[RPBE] interphase-boundary diffusion of Al along coincidence-matched Mo(110)/Ta-terminated WC-prototype TaN(0001), matched at 15:14 surface cells, rotated by 0.4°, TaN strained by 1.4% and -0.7% (remark: the same calculation in r2SCAN missed its lab check; an idealized interface): segregation energy from the energetically most favorable site in bulk molybdenum (negative if exothermic) = -0.15 eV
[RPBE] H diffusion along the Σ17 (530)[001] symmetric tilt grain boundary in bcc Mo (remark: the same calculation in r2SCAN missed its lab check): segregation energy from the energetically most favorable site in bulk molybdenum (negative if exothermic) = -0.77 eV